First-principles data

* B4 ZnO, Pt substitutional on Zn (PtZn), charge -1, spin 1/2, about Cs symmetry, nucleus: Zn with 4 O at 1.95 to 2.02 Å, 3.73 Å from the atom with the most spin: r2SCAN on HSE06 geometries quadrupole coupling eQVzz/h of ⁶⁷Zn 9.56 MHz, net spin on the atom (in its Voronoi cell) 0.008 electrons